{"compound": "Hf2Pd", "space_group": "I4/mmm, no. 139", "method": "PBEsol", "average DOS within approximately ±0.2 eV of the Fermi level [states/eV per atom]": 0.651}